Calculated properties

hexagonal WRh3 (P63/mmc), r2SCAN structure by LAK + Boltzmann transport with a constant relaxation time (remark: the same calculation in r2SCAN missed its lab check on Hall coefficients for a constant mean free path) => ordinary Hall coefficient R_0 at 295 K in a weak field parallel to a (negative for electron-like carriers) 3.83 ×10⁻¹⁰ m³/C, normal Hall coefficient at 295 K in a weak magnetic field parallel to c (negative for n-type conduction) 9.85 ×10⁻¹⁰ m³/C, direction-averaged ordinary low-field Hall coefficient R_H at 295 K (negative for electrons) 5.84 ×10⁻¹⁰ m³/C